DFT results

HfZrSn (Pnma, #62), neutral Sn vacancy (V_{Sn}), 24-site supercell, all Δμ = 0 relative to the elemental phases by DFT-r2SCAN → formation enthalpy 3.75 eV
Al₂MnWO₈ (Cmmm, #65), neutral O vacancy (V_{O}) (next to 1 Al, 1 Mn and 1 W), 48-site supercell, all Δμ = 0 relative to the elemental phases by DFT-r2SCAN → formation enthalpy 3.27 eV
UWB4 (Cmmm), neutral U vacancy, 24-atom cell, from the pure elements by DFT-r2SCAN (remark: doubtful: it includes the strain energy of another functional's geometry) → formation enthalpy 4.34 eV
GeSi₅ (P2/c, #13), neutral Si antisite on the Ge site (Si_{Ge}), Ge-rich limit, 48-atom supercell by BEEF-vdW (remark: doubtful: it includes the strain energy of another functional's geometry) → formation enthalpy -0.13 eV